Au8Ge2Bi in C2/m
functional: r2SCAN meta-GGA
absorptive part of the interband relative permittivity at 3 eV: 10
absorptive part of the interband relative permittivity at 5 eV: 5.8

CrSO4·3H2O in Cc
functional: r²SCAN+U
largest sphere-integrated spin magnetic moment: 3.15 μ_B
energy of the most stable non-altermagnetic spin configuration with respect to the most stable altermagnetic one: -1.4 meV per magnetic atom